Computed values

theta-aluminum(III) oxide, interstitial hydrogen next to an aluminum vacancy defect, charge +1, spin 3/2, on the Al site with 4 O at a mean 1.77 Å, about Cs symmetry, nucleus: H with 1 O at 0.96 Å, part of the defect, 6.31 Å from the atom with the most spin by PBEsol on HSE06 geometries => ¹H isotropic hyperfine coupling constant -0.14 MHz, T(¹H) (A∥ = A_iso + 2T) 0.70 MHz, local spin population from Voronoi analysis 0.001 electrons
zinc-blende gallium monoarsenide [F-43m, cubic], gallium vacancy defect next to substitutional tin on the gallium site, charge -1, spin 1/2, about C1 symmetry, nucleus: As with 3 Ga at 2.42 to 2.45 Å, 3.65 Å from the atom with the most spin by HSE06 (remark: probably depends on the cell's size; sensitive to the k-mesh; the isotropic part lacks core polarization; in a test radical the isotropic part was over 25% off the all-electron value) => isotropic part of the ⁷⁵As hyperfine interaction 116 MHz, ⁷⁵As dipolar hyperfine coupling A_dip (A∥ = A_iso + 2A_dip) 17.6 MHz
SiF3-CH2Cl cluster (modelling a low-k film, as deposited or after a plasma) undergoing Si-C bond cleavage by F⁻ in water, with 3 extra explicit water molecules and 1 M etchant, via an associative route by ωB97M-V/C-PCM//B3LYP-D4 (remark: this method missed its lab check; the change with temperature is unreliable) => log10 of the per-bond transition state theory rate in s⁻¹ at 80 °C in 1 M etchant -3.7
Cl migration (outward) at Al3Ti(110) (Al termination), 1.4 Cl·nm⁻², most stable 2.15–5 Å subsurface site → most stable surface site by rev-vdW-DF2 (remark: not checked against measurements; metastable, as a structure with a displaced host atom lies over 1 eV lower; the saddle leads to a state with a displaced host atom; not the effective barrier, as the route passes a lower minimum that would trap the atom) => ETS − EIS without zero-point energy 0.03 eV
m-zirconium(IV) oxide, substitutional technetium on the zirconium site, N↑ − N↓ equivalent to 1 μB at q = -2 and 2 μB at q = -3 by HISS (remark: the spin is unsure; one charge is never the lowest (negative U); this method missed its lab check) => transition level ε(2−/3−) measured from the VBM 5.98 eV, transition level ε(2−/3−) measured down from the CBM 0.16 eV
CF4 on hydroxylated w-ZnO(0001) with 5.6 bridge-bonded OH per nm², molecularly adsorbed at 0.92 per nm² by HSE06-D3//r²SCAN+rVV10 (remark: not checked against measurements; the slab has an unscreened polarization field) => adsorption energy, defined as E(adsorbate/surface) − E(surface) − E(free adsorbate) -0.19 eV
polar orthorhombic (Pca21) Hf0.5Zr0.5O2 with Mg on 6.25% of the cation sites and compensating vacancies on 3.12% of the O sites, (001) film at 0% biaxial strain, one quasi-random Hf15Zr15Mg2O62 cell, uniform polarization reversal with the polar and spacer layers swapping roles by LDA (remark: not checked against measurements) => ΔEsw (switching barrier) 40.9 meV per formula unit, end-point energy difference of the switching path (final minus initial) at fixed dopant arrangement 39.2 meV per formula unit, spontaneous polarization Ps (half the switched charge along c) 39.2 μC/cm2
an extra H atom in amorphous Cu60Zr40, mean over cells, without zero-point energy by r²SCAN (remark: this method missed its lab check on diffusion barriers; a learned potential made the glass) => solution energy per atom at the most stable site relative to H2 gas -0.91 eV
amorphous In-Ga-Zn oxide (In:Ga:Zn = 2:1:1), O atom (bonded to 2 In and 1 Ga; 2.51 Å from the defect) at an O vacancy holding one H (charge -1; as H on metal; the missing O was bonded to 1 In, 1 Ga and 1 Zn; nearest metals Ga at 1.5 Å, In at 1.9 Å, Zn at 2.4 Å, Ga at 3.4 Å and Ga at 3.6 Å) by HSE06 on r²SCAN geometries (remark: such values missed their lab check; a learned potential made the glass; it may ionize in a larger cell; metals trap two of the electrons, and in HSE06 such forms are almost never as stable as charge +1) => ¹⁷O quadrupole coupling C_Q (eQV_zz/h) 2.74 MHz
Ni(acac)2 adsorbed on Ni/Si-terminated NiSi(010) (axes b < a < c), acac: acetylacetonate by optB88-vdW//rev-vdW-DF2 (remark: the same calculation in rev-vdW-DF2 missed its lab check on binding energies) => adsorption free energy in the harmonic approximation at 200 °C and 10 Pa -2.28 eV, adsorption free energy in the harmonic approximation at 300 °C and 10 Pa -1.97 eV, adsorption free energy in the harmonic approximation at 400 °C and 10 Pa -1.66 eV
rhodium aluminide [Pm-3m, cubic], vacancy-assisted cadmium migration, on the Rh sublattice, in a pair with one Rh vacancy by PBEsol on r²SCAN geometries (remark: not checked against measurements; may not be converged with the cell's size) => Eb(solute–vacancy), with Eb > 0 for attraction 0.23 eV
scission of surface-bound Zn(C2H5)2 into surface-bound Zn(C2H5) and C2H5 on Ir(111) predosed with Cl to 6.8 atoms/nm², cell cross-section 1.03 nm^2 by optB88-vdW//rev-vdW-DF2 (remark: the same calculation in rev-vdW-DF2 missed its lab check on clean surfaces' barriers; an adsorbed state may be short-lived; it may split as it lands; the saddle is mainly another motion than the bond's breaking) => energy barrier for the surface reaction from the adsorbed initial state 0.02 eV
alpha-As2Te3 [C2/m], interstitial Ag by DD-RSH-CAM (remark: a lower state may be missing; a further charge may be stable; this method missed its lab check) => maximum stable charge state 1 e, lower limit of the stable charge states 0.00 e
the reaction CF2O* → CFO* + F* on Rh(100) by r²SCAN+rVV10//rev-vdW-DF2 (remark: the same calculation in rev-vdW-DF2 missed its lab check) => energy barrier for the surface reaction from the adsorbed initial state 0.14 eV, Ea,app (from the gas-phase reactant) -0.97 eV
hydroxylated α-cristobalite SiO2(101) (single silanols, 4.9 OH/nm²), band of the bend of OH bonded to Hf (one mode per cell) at the reacting site after the step Hf-O-H* + Ti(OMe)4 → Hf-O-Ti(OMe)3* + MeOH (earlier: HfCl4 binds at O-H and loses Cl as HCl, then H2O replaces the grafted group's Cl with OH, releasing HCl (three times)), supercell cross-section 1.6 nm² by r²SCAN+rVV10 (remark: such values missed their lab check in r2SCAN+rVV10; the product may have lower forms; less sure, as it couples to atoms that were held) => harmonic frequency ω 423 cm⁻¹, harmonic wavenumber after deuteration (H → D) 341 cm⁻¹
an O vacancy near the interface of amorphous Hf0.5Zr0.5O2 on amorphous SiO2, 1.2 Å into the amorphous Hf0.5Zr0.5O2 from interface 1, total charge 0, reaction: the O vacancy + H2 → 2 H on its cations by HSE06 + transition-state theory with a kT/h prefactor (remark: one path at one site in one model; may include a change elsewhere in the stack; the start differs between HSE06 and r2SCAN; not checked against measurements) => log10 of the ZPE-corrected forward rate constant in s⁻¹ at 125 °C 7.5, log10 of the ZPE-corrected forward rate constant in s⁻¹ at 400 °C 10.0
gaseous La(SH), name: (sulfanyl)lanthanum by binary-encounter-Bethe (BEB) theory on G0W0 levels//ωB97X-D3(BJ) (remark: not checked against measurements; spin-contaminated) => ⟨σ_ion v⟩ for Maxwellian electrons at kT_e = 2 eV 4.9e-15 m³/s, ⟨σ_ion v⟩ for Maxwellian electrons at kT_e = 3 eV 1.8e-14 m³/s, ⟨σ_ion v⟩ for Maxwellian electrons at kT_e = 5 eV 5.7e-14 m³/s, ⟨σ_ion v⟩ for Maxwellian electrons at kT_e = 10 eV 1.6e-13 m³/s
monocation [Bi(CH3N5)(OH)2(H2O)3]⁺ in water solution, octahedral, singlet, ligand bound by 1 ring N, protonated at ring N; ligand, in any protonation state: 5-aminotetrazolate by ωB97M-V/SMD//B3LYP-D4 with 12 explicit outer waters => net intrinsic atomic orbital charge of the outer-sphere water molecules 0.09 e
breaking of the Zr-O bond in a cluster model of ZrO2, Zr(OH)2F-OZr(OH)3, on reaction with HF2⁻ in the aqueous phase, alternative path (not the lowest found) with the incoming ligand adding to the metal first, 3 extra explicit waters, 1 M etchant by r²SCAN-D4/SMD//B3LYP-D4 (remark: this method missed its lab check; the metal has fewer neighbors than in many solids, so may react far more easily than its film; the metal may hold too few waters; ωB97M-V's barriers on metals are below measured ones; forms with a further bridge, which can be much lower, were left out) => free energy of activation ΔG_act (25 °C, max. rise from reactants or any prior minimum) 52.7 kJ mol⁻¹
amorphous In-Ga-Zn oxide (In:Ga:Zn = 2:1:3), O atom (bonded to 1 Ga and 2 Zn; 2.77 Å from the defect) at an O vacancy holding one H (charge +1; as H on metal; the missing O was bonded to 1 Ga and 3 Zn; nearest metals Zn at 1.8 Å, Zn at 2.0 Å, Zn at 2.3 Å, Ga at 2.9 Å and Zn at 3.4 Å) by r²SCAN (remark: not checked against measurements; a learned potential made the glass; without the cell's charged background, about 0.2 eV higher per unit of positive charge; with the core hole its sign may differ) => O 1s binding energy shift without final-state effects, relative to the O average in the defect-free film 0.06 eV, initial-state O 1s core-level binding energy shift relative to the same atom in the defect-free structure 0.21 eV
vacancy-compensated Li-doped Pca2₁ Hf0.5Zr0.5O2, Li on 6.25% of cation sites and vacancies on 4.69% of O sites, stress-free, one Hf15Zr15Li2O61 SQS, homogeneous ferroelectric reversal along the tetragonal-mediated path by r²SCAN+rVV10 (remark: not checked against measurements; the polar phase is strongly distorted) => ΔEsw (switching barrier) 16.5 meV per formula unit, end-point energy difference of the switching path (final minus initial) at fixed dopant arrangement 12.0 meV per formula unit, spontaneous polarization Ps (half the switched charge along c) 37.2 μC/cm2
LaF3(0001) surface, ligand transfer F* + B(OCH3)3 → OCH3* + BF(OCH3)2, which hands OCH3 to a top La atom (originally bonded to 9 F), 1.33 nm^2 surface supercell by ωB97M-V//r²SCAN+rVV10 (remark: not checked against measurements) => pre-reaction adsorption energy, negative for a bound state -1.28 eV, ΔE_rxn (separated reactants → adsorbed products, before desorption) -0.81 eV
α-gallium mononitride, nitrogen self-interstitial next to substitutional scandium on the gallium site, +1 charge state, spin-1, near-Cs symmetry by DD-PBE0 on HSE06 geometries => total spin-up minus spin-down population of the Ga atoms 0.14 electrons, total spin-up minus spin-down population of the N atoms 1.80 electrons, total spin-up minus spin-down population of the Sc atoms 0.06 electrons
amorphous In-Ga-Zn oxide (In:Ga:Zn = 1:3:6), In atom (neighbours O at 2.06, 2.11, 2.16, 2.17 and 2.33 Å; nearest metal Ga at 3.11 Å; 4.69 Å from the defect) at an O vacancy holding one H (charge 0; as H on metal; the missing O was bonded to 2 Ga and 2 Zn; nearest metals Zn at 2.0 Å, Zn at 2.1 Å, Ga at 2.1 Å, Ga at 2.3 Å and Zn at 3.1 Å) by r²SCAN (remark: a learned potential made the glass; this form is never the stable one in HSE06) => s-like net spin within the atom's PAW radius 0.004 electrons, p-orbital spin population in the atom's PAW sphere 0.003 electrons, d contribution to the atomic spin moment inside the PAW sphere 0.001 electrons
bixbyite diindium trioxide [Ia-3, cubic], substitutional gallium on the indium site next to substitutional carbon on the oxygen site, ground-state structure at each charge state q by DD-r²SCAN (remark: the supercell may bias an open shell's anisotropy; not checked against measurements) => lowest (most negative or least positive) strain derivative of the formation energy among defect orientations, (001) biaxial tension, charge state +3, Fermi level at the valence band maximum -224 meV/%, max. slope of formation energy vs. (001) biaxial tensile strain across orientational variants of the defect, q = +3, EF = VBM 5 meV/%, minimum ∂E_form/∂ε over orientations, uniaxial tension along [110] with lateral relaxation, charge state +3, Fermi level at Ev -107 meV/%, upper limit over orientations of the formation energy vs. tensile strain slope, uniaxial stress along [110], charge +3, Fermi energy at the valence band edge 39 meV/%
isolated Zr adatom on single-layer MoTe2 by HSE06//r²SCAN+rVV10 (remark: the same calculation in r2SCAN+rVV10 missed its lab check on barriers) => ΔE_hop, easy direction 0.510 eV
β-Si3N4(0001) with 6.0 NH2/nm² and 6.0 NH/nm², band of the antisymmetric N-H stretch of weakly hydrogen-bonded NH2 bonded to Si (5 modes per cell) at the reacting site before the step N-MoF5* + NH3 → N-MoF4(NH2)* + HF (earlier: MoF6 binds at N-H and loses F as HF; one surface proton had also moved), supercell cross-section 1.5 nm² by rev-vdW-DF2 => mean internuclear distance r of the bonds taking part in the stretch 1.020 Å
rutile titanium(IV) oxide, substitutional vanadium on the titanium site, charge 0, spin 1/2, about C2v symmetry, nucleus: O with 3 Ti at 1.93 to 2.00 Å, 5.45 Å from the atom with the most spin, mean of 4 alike by DD-PBE0 on HSE06 geometries (remark: its structure isn't quite that of the measured centre) => isotropic hyperfine interaction with the oxygen-17 nucleus -1.18 MHz, A_dip(¹⁷O) (A∥ = A_iso + 2A_dip) -0.03 MHz, local spin population from Voronoi analysis 0.000 electrons
the reaction SiH4* + F* → SiH3* + HF* on Si-terminated NbSi2(10-12) precovered with 16.3 F per nm², 1.53 nm² cell by rev-vdW-DF2 (remark: this method missed its lab check on clean surfaces' barriers; the surface itself rearranges; the layer rearranges into a higher form than its reference, and a lower one may exist; the layer has a lower arrangement that the search missed; may include a further rebuilding of the surface; only an estimate, as no saddle converged) => reverse Ea relative to isolated adsorbed products 1.44 eV
fluorinated monoclinic HfO2(-111), with 18.3 F per nm², surface F atom (bonded to Hf; 0.5 Å below the adsorbate-free surface's top heavy atom) beside intact adsorbed CF3COOH, coverage 0.76 per nm² by PBEsol ΔSCF on r²SCAN+rVV10 geometries (remark: its lab check passed, but had no case like this; the surface is metastable, as it has a lower form; a bond of the surface opens) => binding energy Eb of the fluorine 1s level with respect to the vacuum level of the surface without adsorbates (calibrated to one measured line) 691.06 eV
α-quartz GeO2 [P3121], Hf on Ge's site next to interstitial H, charge +1, C1 symmetry, local vibrational mode: the 2nd highest of 3, a bend or wag of H across its bond to O by r²SCAN => ¹⁶O → ¹⁸O isotope shift of the harmonic frequency for an O atom 1.01 Å from the defect H atom -4.5 cm⁻¹
clean Ge(001)-(2×1) surface, band of the antisymmetric B-H stretch of BH2 bonded to two Ge (one mode per cell) at the reacting site after the step BH3(g) → BH2* + H* (at the two atoms of one dimer (bare Ge and bare Ge)), supercell cross-section 2.6 nm² by GGA-PBEsol (remark: other bonds also changed, which the equation doesn't show; the product may have lower forms) => harmonic frequency ω 2523 cm⁻¹